First-principles data

Sr-doped monoclinic HfO<sub>2</sub> (P21/c) with Sr on 3.12% of cation sites and charge-compensating vacancies on 1.56% of O sites, stress-free, one quasi-random Hf31SrO63 cell by r2SCAN+rVV10 → mean Bader charge of Sr 1.59 e, mean Bader charge of Hf 2.72 e, mean Bader charge of O -1.36 e